Computed values

Calculations on monoclinic Y₆Ga₂S₃ [C2/m, no. 12] with r2SCAN yield a spectral extent of optical hyperbolicity of 0.00 eV and an average interband contribution to Im(ε) in the 800–2500 nm range of 23.
With r2SCAN, we obtain for MgZnIn2 [R-3m] a spectral extent of optical hyperbolicity of 0.00 eV and an average interband contribution to Im(ε) in the 800–2500 nm range of 57.
Calculations on tetragonal Y₂RhPd₃Ge₄ [P4̄m2, no. 115] with r2SCAN yield a spectral extent of optical hyperbolicity of 0.00 eV and an average interband contribution to Im(ε) in the 800–2500 nm range of 28.
With r2SCAN, we obtain for tetragonal Li₄RhPdTl₂ [P4̄m2, no. 115] a spectral extent of optical hyperbolicity of 0.00 eV and an average interband contribution to Im(ε) in the 800–2500 nm range of 33.
Calculations on La4Zn3In [R-3m] with r2SCAN yield a spectral extent of optical hyperbolicity of 0.00 eV and an average interband contribution to Im(ε) in the 800–2500 nm range of 34.
Calculations on monoclinic Ba₂LaYS₄ [P2/m, no. 10] with r²SCAN+rVV10 yield a spectral extent of optical hyperbolicity of 0.00 eV and an average interband contribution to Im(ε) in the 800–2500 nm range of 1.9.
With r²SCAN+rVV10, we obtain for tetragonal Ba₇BiSb₂O₂ [I4/mmm, no. 139] a spectral extent of optical hyperbolicity of 0.00 eV and an average interband contribution to Im(ε) in the 800–2500 nm range of 3.2.
Calculations on orthorhombic SrNiIn [Pnma, no. 62] with r2SCAN yield a spectral extent of optical hyperbolicity of 0.00 eV and an average interband contribution to Im(ε) in the 800–2500 nm range of 33.
With r2SCAN, we obtain for orthorhombic ScMg₂Al [Cmcm, no. 63] a spectral extent of optical hyperbolicity of 0.00 eV and an average interband contribution to Im(ε) in the 800–2500 nm range of 35.
Calculations on Y4PdZn3 [P4/mmm] with r2SCAN yield a spectral extent of optical hyperbolicity of 0.00 eV and an average interband contribution to Im(ε) in the 800–2500 nm range of 28.
Calculations on tetragonal Eu₂O₂Te [I4/mmm, no. 139] with r2SCAN yield a spectral extent of optical hyperbolicity of 0.61 eV and an average interband contribution to Im(ε) in the 800–2500 nm range of 5.8.
With r2SCAN, we obtain for hexagonal Zr₆NbBi₂ [P6̄2m, no. 189] a spectral extent of optical hyperbolicity of 0.00 eV and an average interband contribution to Im(ε) in the 800–2500 nm range of 45.